## Al2Pt (Fm-3m), vacancy-assisted vanadium migration, substitutional on the Al site, paired with V_Al
r2SCAN meta-GGA results
net Bader charge of the V atom in the transition state: 1.13 e
magnetic moment of V at the transition state: 2.07 μ_B
relaxation volume at the saddle point: -2.3 Å3
minimum V-Pt distance at the transition state: 2.55 angstrom
minimum V-Al distance at the transition state: 2.90 angstrom

## Ru2Al3 (I4/mmm), V migration by the vacancy mechanism, on Ru's site, paired with a vacancy of Ru
r2SCAN meta-GGA results
net Bader charge of the V atom in the transition state: 0.41 e
magnetic moment of V at the transition state: 2.14 μ_B
relaxation volume at the saddle point: 7.4 Å3
minimum V-Al distance at the transition state: 2.65 angstrom
minimum V-Ru distance at the transition state: 2.98 angstrom

## MoSi2 (I4/mmm), vanadium on the molybdenum site
r2SCAN meta-GGA results
QTAIM atomic charge q(V): 0.83 e
local magnetic moment on V: 0 μ_B
V_rel: -2.5 Å3
shortest V-Si interatomic distance: 2.56 angstrom
shortest V-Mo interatomic distance: 3.21 angstrom

## Ni3Si (Pm-3m), V on Ni's site
r2SCAN meta-GGA results
QTAIM atomic charge q(V): 1.09 e
local magnetic moment on V: 0.9 μ_B
V_rel: 4.3 Å3
shortest V-Ni interatomic distance: 2.45 angstrom
shortest V-Si interatomic distance: 2.56 angstrom